Calculated properties

C on Si's site in beta-Si3N4 (space group P63/m) (charge -2) was studied in r2SCAN (remark: such values missed their lab check), where its initial-state N 1s binding-energy shift from the perfect crystal (one atom 1.5 Å from the defect's centre, the 3rd highest in value of 3 sorts there) equals -1.16 eV, its initial-state N 1s binding-energy shift from the perfect crystal (one atom 1.5 Å from the defect's centre, the 2nd highest in value of 3 sorts there) equals -0.65 eV, its initial-state N 1s binding-energy shift from the perfect crystal (one atom 1.5 Å from the defect's centre, the highest in value of 3 sorts there) equals -0.49 eV, its initial-state N 1s binding-energy shift from the perfect crystal (one atom 2.7 Å from the defect's centre, the lower in value of 2 sorts there) equals -1.34 eV, its initial-state N 1s binding-energy shift from the perfect crystal (one atom 2.7 Å from the defect's centre, the higher in value of 2 sorts there) equals -1.21 eV and its initial-state N 1s binding-energy shift from the perfect crystal (one atom 2.8 Å from the defect's centre) equals -3.39 eV.
Within r2SCAN, a nearest-neighbor B_Al–N_i pair in w-aluminum nitride (charge state -1) (remark: such values missed their lab check) is found to have an initial-state N 1s binding-energy shift from the perfect crystal (one atom 0.7 Å from the defect's centre) of -0.29 eV, an initial-state N 1s binding-energy shift from the perfect crystal (one atom 1.8 Å from the defect's centre) of -0.78 eV, an initial-state N 1s binding-energy shift from the perfect crystal (one atom 2.0 Å from the defect's centre) of -0.35 eV, an initial-state N 1s binding-energy shift from the perfect crystal (mean over 2 atoms 2.1 Å from the defect's centre) of -0.18 eV, an initial-state N 1s binding-energy shift from the perfect crystal (mean over 2 atoms 3.2 Å from the defect's centre) of -0.79 eV and an initial-state N 1s binding-energy shift from the perfect crystal (mean over 2 atoms 4.4 Å from the defect's centre) of -0.63 eV.
In on Ga's site in wurtzite GaN (space group P63mc) (charge 0) was studied in r2SCAN (remark: such values missed their lab check), where its initial-state N 1s binding-energy shift from the perfect crystal (mean over 4 atoms 2.1 Å from the defect's centre) equals -0.12 eV, its initial-state N 1s binding-energy shift from the perfect crystal (one atom 3.2 Å from the defect's centre) equals 0.11 eV and its initial-state N 1s binding-energy shift from the perfect crystal (mean over 3 atoms 3.7 Å from the defect's centre) equals 0.05 eV.